Simulation summary

formula  symmetry  method  remark  maximum zone-center phonon frequency (no LO-TO splitting) [cm^-1]
Be3Hg2Se3Te2  No. 8  MACE-MPA-0 (machine-learned potential)  without LO-TO splitting  501